Relaxed structures from a DFT study of these cases:
- an O vacancy with added 2 H near the interface of orthorhombic Hf0.5Zr0.5O2(100) on amorphous SiO2
- an O vacancy near the interface of orthorhombic Hf0.5Zr0.5O2(100) on amorphous SiO2

They can include metastable forms and reference structures, such as a clean host or a free molecule. Learned potentials proposed many of the starting structures, and made any amorphous part.

A periodic cell (H2Hf25O173Si37Zr25, charge +1, net moment 1 μB), relaxed in r2SCAN:
262
Lattice="11.3069 0 0 0.0483 11.343 0 0 0 25.8547" pbc="T T T"
O 11.184 10.256 0.017
O 2.872 5.992 0.126
O 6.742 1.046 0.16
O 4.943 7.641 0.2
O 7.265 8.821 0.235
O 9.314 1.872 0.294
O 0.347 6.762 0.291
O 4.868 4.083 0.399
O 2.444 10.9 0.355
Zr 2.426 1.815 0.945
Zr 9.126 4.098 0.933
Hf 1.096 4.965 0.942
Hf 3.553 9.274 1.027
Zr 11.298 8.585 1.161
Zr 4.643 5.824 1.258
Zr 6.839 10.666 1.263
Hf 10.474 0.586 1.422
Hf 5.914 2.752 1.352
Hf 8.232 7.371 1.371
O 8.806 10.714 1.732
O 4.258 1.56 1.773
O 10.934 3.665 1.82
O 6.598 6.163 1.829
O 1.865 8.421 1.865
O 7.7 3.288 2.417
O 5.326 10.055 2.396
O 0.946 1.055 2.451
O 2.042 3.369 2.462
O 9.919 7.897 2.533
O 3.213 5.549 2.633
O 8.907 5.581 2.559
O 4.17 7.884 2.628
O 6.49 0.991 2.75
O 11.049 10.204 2.674
O 0.716 6.101 2.91
O 7.493 8.649 2.942
O 5.298 3.987 3.004
O 3.02 10.696 3.018
O 9.802 1.591 3.101
Zr 4.603 0.473 3.606
Zr 0.276 2.819 3.606
Zr 7.069 5.08 3.622
Zr 2.436 7.301 3.59
Zr 9.278 9.667 3.695
Hf 5.657 8.559 3.933
Hf 7.963 1.784 4.005
Hf 3.444 4.044 4
Hf 10.32 6.272 3.984
Hf 1.267 10.852 3.966
O 5.822 6.499 4.439
O 3.529 1.954 4.475
O 10.358 4.217 4.496
O 1.262 8.765 4.484
O 8.112 11.069 4.524
O 0.532 1.248 5.027
O 7.308 3.522 5.034
O 9.596 8.057 5.028
O 5.081 10.307 5.03
O 2.773 5.78 5.102
O 1.705 3.518 5.248
O 8.481 5.794 5.18
O 3.951 8.058 5.239
O 10.725 10.348 5.264
O 6.213 1.256 5.37
O 6.989 8.785 5.633
O 9.203 1.988 5.732
O 4.698 4.215 5.72
O 0.21 6.49 5.697
O 2.494 11.05 5.713
Zr 4.59 6.313 6.249
Zr 2.338 1.766 6.289
Zr 9.122 4.05 6.26
Zr 0.099 8.597 6.252
Zr 6.881 10.838 6.274
Hf 8.163 7.395 6.54
Hf 10.399 0.606 6.585
Hf 1.39 5.107 6.635
Hf 3.674 9.651 6.592
Hf 5.861 2.839 6.665
O 10.979 3.956 7.148
O 6.451 6.21 7.062
O 1.951 8.539 7.123
O 4.149 1.702 7.241
O 8.693 10.835 7.194
O 0.856 1.094 7.595
O 9.919 7.923 7.614
O 7.634 3.393 7.657
O 3.166 5.631 7.692
O 5.43 10.195 7.682
O 8.818 5.659 7.799
O 4.299 7.944 7.834
O 11.055 10.19 7.825
O 2.015 3.382 7.993
O 6.519 1.123 8.056
O 7.538 8.519 8.243
O 0.789 6.26 8.327
O 9.801 1.745 8.379
O 5.242 3.952 8.439
O 3.1 10.795 8.383
Zr 6.981 5.216 8.842
Zr 0.146 2.918 8.95
Zr 2.523 7.409 8.862
Zr 9.237 9.698 8.872
Zr 4.756 0.578 9.015
Hf 1.233 10.836 9.115
Hf 10.251 6.37 9.159
Hf 5.728 8.651 9.222
Hf 7.994 1.878 9.323
Hf 3.448 4.04 9.345
O 5.694 6.569 9.674
O 1.293 8.803 9.658
O 10.348 4.38 9.808
O 8.424 11.256 10.023
O 0.673 1.236 10.108
O 3.635 1.993 10.07
O 7.311 3.667 10.226
O 9.698 8.124 10.198
O 2.781 5.804 10.296
O 5.15 10.363 10.344
O 8.388 5.987 10.372
O 10.786 10.38 10.377
O 3.911 8.174 10.509
O 1.645 3.552 10.696
O 7.222 8.977 10.707
O 6.333 1.325 10.779
O 0.114 6.599 10.979
O 9.272 2.243 11.05
O 2.391 10.956 11.103
O 4.722 4.305 11.213
Zr 0.194 8.69 11.441
Zr 2.14 1.636 11.478
Zr 4.482 6.409 11.481
Hf 9.989 0.454 11.639
Zr 8.962 4.281 11.569
Hf 8.344 7.571 11.733
Zr 6.851 10.723 11.743
Hf 6.146 3.069 11.9
Hf 1.245 5.304 11.895
O 6.423 6.63 12.138
Hf 3.472 9.544 12.149
O 1.918 8.348 12.276
O 10.848 4.087 12.537
O 0.27 1.564 12.59
O 8.368 0.051 12.67
O 9.898 8.298 12.845
O 3.057 5.859 12.948
O 8.798 6.002 13.032
O 10.949 10.446 12.97
O 4.63 7.984 13.123
O 5.141 10.733 13.09
O 7.214 8.781 13.212
O 7.302 4.106 13.294
O 3.086 0.989 13.383
O 5.561 1.899 13.375
Si 0.192 2.928 13.431
O 1.788 3.402 13.439
Si 6.162 7.606 13.473
O 0.764 6.1 13.71
H 2.595 0.147 13.793
Si 4.661 0.723 13.932
Si 10.325 9.371 14.017
H 4.184 3.661 14.053
O 2.657 10.068 14.072
Si 7.785 5.42 14.172
Si 2.216 6.3 14.348
O 6.609 6.518 14.613
Si 2.881 3.672 14.694
O 10.851 2.697 14.844
O 0.316 8.812 14.789
O 2.603 7.65 15.113
Si 1.878 9.1 15.116
O 9.177 9.621 15.13
O 2.563 5.084 15.382
O 8.595 5.111 15.525
O 4.613 0.743 15.562
O 2.681 2.455 15.731
O 0.279 0.346 15.94
Si 10.927 1.794 16.185
Si 3.984 1.912 16.534
O 9.532 7.411 16.483
O 9.393 1.571 16.622
O 4.933 3.243 16.636
Si 9.212 8.995 16.648
O 1.815 9.704 16.63
Si 9.369 5.833 16.764
O 10.75 5.038 17.042
Si 0.54 10.575 17.129
O 0.431 2.652 17.283
O 7.411 3.115 17.33
O 10.466 9.734 17.38
O 7.791 9.188 17.451
Si 5.977 3.65 17.816
Si 8.606 2.203 17.883
O 3.618 1.434 18.028
Si 11.013 3.837 18.116
O 6.061 5.227 18.194
O 8.608 5.62 18.154
O 0.817 0.05 18.484
O 7.99 0.982 18.724
O 9.659 3.133 18.705
Si 7.074 8.949 18.924
O 5.532 2.815 19.122
Si 7.315 5.853 19.058
O 5.456 9.086 19.188
O 0.636 4.336 19.311
O 7.319 7.423 19.352
Si 4.259 1.882 19.465
O 1.252 6.913 19.662
O 7.79 9.984 19.934
Si 8.431 0.094 19.997
O 0.558 9.406 20.03
Si 0.312 10.985 19.953
O 10.063 11.296 20.04
O 4.784 0.572 20.215
Si 1.133 5.447 20.346
O 3.073 8.721 20.402
O 3.284 2.66 20.506
O 7.452 5.063 20.453
Si 1.528 8.249 20.547
Si 4.678 8.789 20.607
O 2.596 5.111 20.916
O 0.99 0.456 21.127
O 5.048 4.422 21.246
O 7.993 0.893 21.301
O 5.196 7.43 21.33
Si 3.542 3.954 21.483
O 0.147 5.534 21.632
Si 6.563 4.62 21.727
O 5.048 9.911 21.72
Si 4.707 0.142 21.78
O 1.031 7.958 22.068
O 7.162 3.241 22.288
O 3.263 0.408 22.387
Si 7.235 1.648 22.47
Si 1.692 0.658 22.554
O 5.769 0.994 22.648
Si 0.431 6.628 22.8
O 6.51 5.778 22.861
Si 5.467 7.022 22.878
O 1.404 2.138 23.148
O 3.353 3.734 23.081
O 4.083 6.683 23.628
O 10.386 6.759 23.665
O 6.171 8.228 23.724
O 1.214 10.92 23.655
O 8.131 1.402 23.798
O 1.603 6.212 23.819
Si 2.503 2.851 24.143
Si 2.815 6.933 24.633
O 3.312 1.724 24.958
O 2.647 8.462 25.143
Si 5.883 8.671 25.231
Si 1.136 11.088 25.243
Si 7.938 1.89 25.295
Si 10.191 6.423 25.251
O 1.867 3.563 25.508
O 10.694 4.778 25.512
O 7.436 3.39 25.645
O 5.212 10.095 25.623
O 0.593 1.211 25.777
O 8.644 5.875 25.796
O 9.685 7.969 25.841

A periodic cell (H2Hf25O173Si37Zr25), relaxed in r2SCAN:
262
Lattice="11.3069 0 0 0.0483 11.343 0 0 0 25.8547" pbc="T T T"
O 11.194 10.273 0.027
O 6.751 1.069 0.134
O 2.882 6.002 0.149
O 4.954 7.65 0.21
O 7.277 8.835 0.234
O 9.326 1.889 0.275
O 0.357 6.78 0.297
O 2.458 10.916 0.347
O 4.892 4.116 0.384
Zr 2.438 1.844 0.94
Zr 9.129 4.124 0.938
Hf 1.104 4.975 0.938
Hf 3.573 9.3 1.038
Zr 11.315 8.605 1.175
Zr 6.857 10.695 1.247
Hf 5.931 2.781 1.343
Zr 4.662 5.84 1.279
Hf 10.483 0.615 1.426
Hf 8.249 7.401 1.387
O 4.277 1.591 1.746
O 8.819 10.741 1.721
O 10.934 3.689 1.815
O 6.613 6.199 1.839
O 1.883 8.444 1.863
O 0.963 1.094 2.444
O 7.711 3.323 2.414
O 2.049 3.421 2.424
O 5.343 10.086 2.375
O 9.936 7.928 2.546
O 8.917 5.615 2.572
O 4.185 7.923 2.639
O 6.51 1.025 2.723
O 3.235 5.593 2.659
O 11.062 10.238 2.673
O 0.726 6.127 2.919
O 7.511 8.68 2.947
O 5.312 4.031 2.986
O 3.036 10.725 2.998
O 9.813 1.622 3.097
Zr 4.623 0.512 3.596
Zr 0.289 2.862 3.607
Zr 7.084 5.123 3.64
Zr 2.45 7.337 3.608
Zr 9.299 9.699 3.71
Hf 5.678 8.597 3.939
Hf 7.976 1.822 4.006
Hf 3.455 4.088 4.012
Hf 10.334 6.308 4.006
Hf 1.286 10.891 3.963
O 3.518 1.997 4.417
O 10.36 4.248 4.498
O 5.847 6.539 4.451
O 1.272 8.803 4.481
O 8.125 11.107 4.505
O 0.54 1.291 5.015
O 7.325 3.566 5.043
O 9.602 8.102 5.047
O 5.1 10.345 5.003
O 2.781 5.827 5.127
O 1.708 3.569 5.225
O 8.5 5.839 5.212
O 3.97 8.091 5.236
O 6.221 1.305 5.313
O 10.748 10.393 5.261
O 9.202 2.023 5.746
O 4.715 4.265 5.702
O 0.212 6.531 5.707
O 6.997 8.817 5.653
O 2.509 11.093 5.686
Zr 2.345 1.814 6.269
Zr 9.144 4.094 6.295
Zr 4.601 6.363 6.273
Zr 0.112 8.644 6.267
Zr 6.897 10.897 6.27
Hf 10.415 0.645 6.597
Hf 5.898 2.891 6.641
Hf 8.159 7.44 6.585
Hf 3.685 9.688 6.583
Hf 1.397 5.155 6.663
O 4.186 1.734 7.119
O 6.461 6.242 7.092
O 1.966 8.556 7.108
O 10.984 3.996 7.158
O 8.723 10.852 7.164
O 0.874 1.152 7.586
O 9.933 7.967 7.636
O 5.439 10.244 7.625
O 7.662 3.443 7.697
O 3.188 5.677 7.717
O 8.807 5.709 7.847
O 4.322 8.001 7.839
O 11.088 10.24 7.826
O 2.029 3.431 7.939
O 6.572 1.167 7.958
O 0.787 6.285 8.345
O 7.554 8.588 8.313
O 3.1 10.809 8.338
O 9.826 1.771 8.411
O 5.268 3.962 8.414
Zr 4.767 0.643 8.914
Zr 6.949 5.254 8.906
Zr 2.547 7.482 8.886
Zr 9.274 9.752 8.879
Zr 0.237 2.903 8.964
Hf 10.247 6.437 9.181
Hf 1.273 10.873 9.165
Hf 7.998 1.924 9.305
Hf 3.449 4.097 9.347
Hf 5.729 8.738 9.272
O 1.234 8.794 9.649
O 5.726 6.662 9.675
O 3.543 1.986 9.838
O 10.353 4.378 9.831
O 8.363 11.292 9.971
O 0.718 1.272 10.105
O 9.637 8.17 10.236
O 5.218 10.5 10.236
O 2.736 5.893 10.299
O 7.335 3.691 10.354
O 8.43 5.985 10.407
O 10.77 10.408 10.374
O 3.926 8.275 10.521
O 6.257 1.433 10.606
O 1.696 3.59 10.677
O 7.083 8.996 10.937
O 4.747 4.456 11.028
O 0.046 6.571 11.026
O 9.203 2.232 11.132
O 2.333 10.877 11.085
Zr 9.062 4.289 11.49
Zr 4.441 6.516 11.472
Zr 0.18 8.687 11.457
Zr 2.343 1.596 11.555
Hf 10.029 0.437 11.666
Zr 6.781 10.935 11.696
Hf 8.268 7.572 11.838
Hf 5.888 3.003 11.874
Hf 1.271 5.294 11.873
H 4.005 2.573 12.077
O 6.389 6.51 12.142
O 1.887 8.296 12.306
O 10.895 3.998 12.514
Hf 3.354 9.647 12.454
O 0.331 1.471 12.568
O 8.469 11.233 12.624
O 9.919 8.183 12.892
O 3.066 5.777 12.954
O 8.756 5.801 13
O 10.972 10.342 12.966
O 3.343 0.641 13.121
O 5.922 1.442 13.194
O 7.286 3.868 13.176
O 4.615 7.852 13.207
O 5.301 10.405 13.165
Si 0.261 2.835 13.396
O 1.879 3.237 13.389
O 7.335 8.356 13.539
Si 6.115 7.349 13.568
O 0.784 5.914 13.761
Si 4.791 0.49 13.852
H 4.312 3.457 14.037
Si 10.341 9.282 14.036
Si 7.72 5.167 14.11
O 2.719 9.818 14.325
Si 2.238 6.12 14.389
Si 2.973 3.477 14.634
O 6.431 6.092 14.591
O 10.944 2.606 14.822
O 0.295 8.707 14.854
O 9.196 9.614 15.131
O 2.512 7.409 15.296
Si 1.848 8.89 15.287
O 2.662 4.869 15.355
O 4.753 0.652 15.483
O 8.579 4.953 15.465
O 2.742 2.243 15.646
O 0.287 0.236 15.978
Si 10.986 1.716 16.172
O 9.436 7.331 16.404
Si 4.053 1.751 16.468
O 9.437 1.531 16.583
O 4.95 3.122 16.596
Si 9.153 8.924 16.612
Si 9.325 5.742 16.682
O 1.714 9.51 16.797
O 10.727 4.984 16.987
Si 0.465 10.468 17.18
O 0.468 2.612 17.265
O 7.423 3.019 17.307
O 7.722 9.125 17.401
O 10.375 9.644 17.423
Si 8.64 2.131 17.849
Si 5.983 3.55 17.773
O 3.682 1.293 17.976
Si 11.017 3.798 18.071
O 6.042 5.128 18.15
O 8.578 5.544 18.087
O 0.698 0.015 18.505
O 8.06 0.894 18.694
O 9.675 3.078 18.673
Si 7.041 8.889 18.884
Si 7.292 5.78 18.997
O 5.549 2.723 19.089
O 5.436 9.06 19.195
O 0.599 4.337 19.281
O 7.264 7.352 19.281
Si 4.269 1.798 19.421
O 1.251 6.895 19.666
O 7.791 9.903 19.895
Si 8.411 0.02 20.002
Si 0.276 10.949 19.997
O 0.556 9.376 20.054
O 4.784 0.518 20.229
O 10.031 11.224 20.192
Si 1.121 5.421 20.331
O 3.285 2.61 20.434
O 7.445 5.024 20.411
O 3.074 8.704 20.415
Si 1.533 8.224 20.557
Si 4.677 8.768 20.623
O 2.589 5.057 20.865
O 0.994 0.442 21.126
O 5.041 4.383 21.184
O 7.881 0.827 21.268
O 5.195 7.409 21.34
Si 3.54 3.901 21.422
O 0.165 5.509 21.642
Si 6.55 4.588 21.683
O 5.047 9.884 21.746
Si 4.697 0.115 21.8
O 1.053 7.93 22.08
O 7.147 3.209 22.247
O 3.25 0.386 22.391
Si 7.205 1.621 22.461
Si 1.682 0.649 22.558
O 5.737 0.983 22.681
O 6.498 5.734 22.829
Si 0.45 6.605 22.812
Si 5.473 6.992 22.887
O 3.358 3.693 23.023
O 1.394 2.134 23.137
O 4.094 6.662 23.645
O 10.401 6.763 23.669
O 6.194 8.186 23.736
O 1.2 10.919 23.661
O 8.134 1.41 23.773
O 1.619 6.195 23.836
Si 2.504 2.853 24.121
Si 2.827 6.934 24.651
O 3.314 1.735 24.942
O 2.664 8.466 25.14
Si 5.896 8.668 25.233
Si 7.953 1.91 25.274
Si 10.202 6.444 25.26
Si 1.143 11.101 25.25
O 1.875 3.585 25.477
O 10.699 4.796 25.51
O 7.455 3.411 25.627
O 5.224 10.098 25.598
O 0.604 1.229 25.773
O 8.654 5.901 25.805
O 9.701 7.991 25.846

A periodic cell (H2Hf25O173Si37Zr25), relaxed in r2SCAN:
262
Lattice="11.3069 0 0 0.0483 11.343 0 0 0 25.8547" pbc="T T T"
O 11.203 10.243 0.021
O 2.879 5.99 0.122
O 6.753 1.037 0.152
O 4.946 7.637 0.206
O 7.272 8.816 0.233
O 9.327 1.859 0.277
O 0.361 6.761 0.287
O 4.881 4.083 0.381
O 2.461 10.904 0.366
Zr 2.433 1.814 0.95
Zr 9.136 4.093 0.935
Hf 1.109 4.967 0.961
Hf 3.566 9.284 1.065
Zr 11.311 8.577 1.174
Hf 5.92 2.751 1.344
Zr 4.651 5.816 1.263
Zr 6.852 10.664 1.272
Hf 10.484 0.58 1.426
Hf 8.239 7.368 1.378
O 8.819 10.71 1.726
O 4.267 1.559 1.766
O 10.944 3.656 1.814
O 6.607 6.159 1.822
O 1.878 8.415 1.869
O 0.962 1.046 2.448
O 7.706 3.282 2.405
O 5.338 10.048 2.403
O 2.046 3.364 2.454
O 9.928 7.892 2.537
O 3.205 5.543 2.62
O 8.915 5.576 2.556
O 4.179 7.877 2.641
O 6.497 0.987 2.736
O 11.057 10.201 2.677
O 0.719 6.098 2.901
O 7.502 8.647 2.939
O 5.302 3.996 2.981
O 3.035 10.681 3.011
O 9.811 1.589 3.089
Zr 4.619 0.471 3.617
Zr 0.286 2.81 3.612
Zr 7.079 5.078 3.625
Zr 2.447 7.296 3.609
Zr 9.291 9.659 3.708
Hf 7.972 1.78 4.001
Hf 3.45 4.042 3.999
Hf 10.329 6.267 3.993
Hf 5.671 8.555 3.95
Hf 1.282 10.843 3.975
O 5.838 6.497 4.43
O 3.533 1.951 4.458
O 10.371 4.21 4.486
O 1.271 8.759 4.482
O 8.118 11.065 4.512
O 0.541 1.241 5.024
O 7.317 3.516 5.017
O 9.603 8.05 5.029
O 5.089 10.305 5.039
O 2.782 5.773 5.093
O 1.716 3.511 5.242
O 8.498 5.784 5.179
O 3.964 8.051 5.248
O 6.215 1.253 5.338
O 10.74 10.338 5.266
O 7.001 8.783 5.635
O 9.212 1.975 5.712
O 4.71 4.212 5.693
O 0.226 6.487 5.687
O 2.511 11.046 5.705
Zr 2.35 1.764 6.301
Zr 9.139 4.038 6.268
Zr 4.602 6.305 6.263
Zr 0.102 8.591 6.271
Zr 6.892 10.847 6.28
Hf 8.17 7.385 6.55
Hf 10.407 0.6 6.596
Hf 1.395 5.097 6.644
Hf 3.685 9.651 6.614
Hf 5.871 2.839 6.655
O 6.462 6.201 7.05
O 10.989 3.953 7.138
O 1.958 8.542 7.122
O 4.169 1.683 7.218
O 8.707 10.809 7.177
O 0.876 1.079 7.59
O 7.645 3.391 7.632
O 9.927 7.912 7.61
O 3.169 5.634 7.675
O 5.456 10.187 7.698
O 8.832 5.651 7.799
O 4.307 7.942 7.838
O 11.06 10.187 7.84
O 6.544 1.117 8.005
O 2.018 3.385 7.99
O 7.547 8.497 8.246
O 9.811 1.761 8.329
O 0.786 6.266 8.318
O 5.237 3.957 8.387
O 3.116 10.79 8.38
Zr 7.003 5.197 8.855
Zr 2.526 7.392 8.86
Zr 9.233 9.683 8.894
Zr 4.797 0.577 9.019
Zr 0.148 2.91 8.977
Hf 1.247 10.845 9.125
Hf 10.251 6.344 9.184
Hf 5.749 8.638 9.236
Hf 8.014 1.877 9.311
Hf 3.479 4.02 9.356
O 5.71 6.572 9.663
O 1.336 8.802 9.679
O 10.367 4.383 9.809
O 3.627 1.985 9.993
O 8.476 11.275 9.978
O 0.643 1.222 10.11
O 7.255 3.635 10.18
O 9.706 8.104 10.2
O 2.778 5.79 10.282
O 8.363 5.985 10.389
O 5.1 10.331 10.374
O 10.81 10.342 10.39
O 3.915 8.144 10.498
O 6.323 1.272 10.688
O 1.661 3.539 10.709
O 7.25 9.036 10.698
O 9.326 2.234 10.989
O 0.159 6.618 10.981
O 2.388 10.965 11.092
O 4.766 4.318 11.172
Zr 2.216 1.639 11.509
Zr 4.508 6.35 11.468
Zr 0.229 8.685 11.46
Hf 10.069 0.471 11.6
Zr 8.837 4.236 11.641
Hf 8.337 7.585 11.729
Zr 6.859 10.786 11.793
Hf 6.22 3.005 11.948
Hf 1.228 5.272 11.884
Hf 3.553 9.551 12.009
O 6.42 6.692 12.145
O 1.943 8.461 12.35
O 10.809 4.08 12.549
O 8.458 0.003 12.624
O 0.322 1.562 12.605
O 9.896 8.326 12.837
O 3.045 5.866 12.916
O 11.001 10.46 13.008
O 3.38 1.278 13.138
O 8.755 6.05 13.077
O 4.593 7.999 13.125
O 5.066 10.641 13.071
O 7.192 8.848 13.198
O 6.052 1.558 13.35
Si 0.195 2.935 13.421
O 1.775 3.452 13.437
O 7.164 4.205 13.4
Si 6.135 7.679 13.467
O 0.77 6.108 13.714
Si 4.756 0.743 13.82
H 4.24 3.634 13.993
Si 10.301 9.395 14.008
Si 7.723 5.501 14.213
Si 2.232 6.295 14.32
O 2.585 10.126 14.272
H 2.246 11.031 14.335
Si 2.924 3.665 14.633
O 6.58 6.638 14.648
O 10.869 2.678 14.841
O 0.246 8.792 14.846
O 2.587 7.65 15.122
O 9.145 9.641 15.123
Si 1.784 9.033 15.235
O 2.648 5.086 15.339
O 4.629 0.776 15.465
O 8.533 5.182 15.575
O 2.702 2.465 15.69
O 0.344 0.34 15.964
Si 10.972 1.794 16.181
Si 4.018 1.911 16.465
O 9.521 7.452 16.539
O 9.445 1.537 16.628
O 4.968 3.243 16.594
Si 9.157 9.029 16.642
Si 9.36 5.866 16.787
O 1.711 9.612 16.756
O 10.743 5.053 17.022
Si 0.479 10.582 17.185
O 0.46 2.677 17.271
O 7.445 3.095 17.305
O 7.722 9.212 17.427
O 10.37 9.808 17.406
Si 6.01 3.639 17.775
Si 8.637 2.185 17.866
O 3.66 1.426 17.968
Si 11.019 3.853 18.095
O 6.099 5.214 18.161
O 8.653 5.633 18.207
O 0.742 0.092 18.52
O 8.015 0.967 18.706
O 9.678 3.125 18.69
Si 7.026 8.957 18.902
O 5.553 2.814 19.086
Si 7.321 5.856 19.055
O 5.412 9.095 19.182
O 0.627 4.358 19.299
O 7.277 7.43 19.319
Si 4.272 1.887 19.415
O 1.25 6.925 19.665
O 7.744 9.984 19.921
Si 8.396 0.087 20.001
O 0.55 9.415 20.016
Si 0.271 10.991 19.992
O 10.019 11.259 20.124
O 4.786 0.585 20.193
Si 1.13 5.455 20.344
O 3.289 2.673 20.446
O 3.054 8.737 20.426
O 7.441 5.086 20.46
Si 1.511 8.26 20.554
Si 4.66 8.806 20.616
O 2.594 5.111 20.903
O 0.951 0.462 21.156
O 5.044 4.42 21.23
O 7.923 0.91 21.276
O 5.189 7.452 21.335
Si 3.538 3.945 21.457
O 0.15 5.54 21.633
Si 6.551 4.634 21.728
O 5.04 9.938 21.715
Si 4.693 0.169 21.762
O 0.997 7.974 22.067
O 3.244 0.435 22.35
O 7.158 3.26 22.294
Si 7.21 1.666 22.471
Si 1.677 0.666 22.57
O 5.736 1.03 22.646
Si 0.426 6.634 22.806
O 6.493 5.79 22.861
Si 5.457 7.04 22.885
O 3.345 3.712 23.052
O 1.385 2.144 23.16
O 4.075 6.695 23.627
O 10.381 6.753 23.669
O 6.163 8.243 23.728
O 1.234 10.913 23.666
O 8.12 1.401 23.783
O 1.609 6.231 23.811
Si 2.502 2.852 24.144
Si 2.814 6.948 24.645
O 3.312 1.719 24.945
O 2.652 8.474 25.153
Si 5.883 8.672 25.244
Si 7.947 1.883 25.289
Si 10.199 6.419 25.26
Si 1.154 11.078 25.256
O 1.879 3.567 25.508
O 10.705 4.778 25.516
O 7.449 3.384 25.634
O 5.216 10.096 25.637
O 0.604 1.203 25.776
O 8.652 5.87 25.796
O 9.694 7.964 25.847
